DFT results

Compound & Space group & Theory & Result \\
\hline
NiPd3As8 & R-3 & r2SCAN meta-GGA & bare plasma frequency ω$_{pl}$ 2.17 eV; RMS Fermi velocity 4.46 ×10⁵ m/s; product of electrical resistivity ρ and carrier mean free path λ 48.9 ×10⁻¹⁶ Ω m²; plasma frequency along the direction where it is lowest 2.16 eV; ω$_{p}$,max 2.18 eV; ρλ product along the best axis 47.9 ×10⁻¹⁶ Ω m² \\
AgCu$_{2}$Se$_{4}$V & P$\bar{4}$2m, no. 111 & r2SCAN meta-GGA & m$_{e}$* 3.00 m_e \\
Au$_{6}$Ba$_{2}$La & P6/mmm, no. 191 & r2SCAN meta-GGA & unscreened Drude plasma energy 4.09 eV; minimum Drude plasma frequency over polarization directions 2.80 eV; first (lowest) plasmon energy 9.68 eV; plasmonic figure of merit −ε′/ε″ at 633 nm 0.28; opaque-surface solar absorptance α$_{sol}$ 48 %; visible light transmittance of a 10 nm film 42 % \\
Rh$_{5}$SnZr$_{2}$ & Pbam, no. 55 & r2SCAN meta-GGA & volume per atom 16.0 Å³ per atom \\
NiSc$_{3}$Si$_{2}$ & Pnma, no. 62 & r2SCAN meta-GGA & bare plasma frequency ω$_{pl}$ 1.77 eV; RMS Fermi velocity 2.11 ×10⁵ m/s; product of electrical resistivity ρ and carrier mean free path λ 35.7 ×10⁻¹⁶ Ω m²; plasma frequency along the direction where it is lowest 1.41 eV; ω$_{p}$,max 2.33 eV; ρλ product along the best axis 20.4 ×10⁻¹⁶ Ω m² \\
Ca$_{2}$FeLiN$_{2}$ & P4$_{2}$/mnm, no. 136 & r2SCAN meta-GGA & m* of holes parallel to the (001) plane 7.5 m_e; hole effective mass along [001] 10 m_e \\
B$_{2}$BaCaPd$_{8}$ & P6/mmm, no. 191 & r2SCAN meta-GGA & ⟨ε$_{2}$^inter⟩ (800–2500 nm) 36 \\
CrNiPtRh & Pmmm, no. 47 & r2SCAN meta-GGA & total magnetic moment per atom 0.36 μB/atom \\
Br$_{8}$Ce$_{2}$LiTl & P2/m, no. 10 & r²SCAN+U & m$_{e}$* (DOS) 22 m_e; effective density of states for electrons at T = 300 K 2.6e+21 cm⁻³; energy difference from the first conduction band to the next with the same spin 0.02 eV; valence-band density-of-states effective mass 30 m_e; N$_{V}$ (300 K) 4.1e+21 cm⁻³; energy separation to the next valence band of the same spin 0.27 eV \\
Ti5Sn3Si & P63/mcm & r2SCAN meta-GGA & bare plasma frequency ω$_{pl}$ 2.56 eV; RMS Fermi velocity 2.69 ×10⁵ m/s; product of electrical resistivity ρ and carrier mean free path λ 21.0 ×10⁻¹⁶ Ω m²; plasma frequency along the direction where it is lowest 2.06 eV; ω$_{p}$,max 3.35 eV; ρλ product along the best axis 13.4 ×10⁻¹⁶ Ω m² \\
BaGa$_{2}$GePd & I4mm, no. 107 & r2SCAN meta-GGA & V$_{zz}$ at the Ge nucleus -0.52 ×10²¹ V/m²; (V$_{xx}$ − V$_{yy}$)/V$_{zz}$ at the Ge site 0.00; Ge quadrupolar coupling magnitude 2.46 MHz; highest NQR transition frequency for Ge 0.410 MHz \\
OS$_{3}$Sc$_{8}$Se$_{4}$ & R$\bar{3}$m, no. 166 & r2SCAN meta-GGA & E$_{f}$ -2.02 eV/atom \\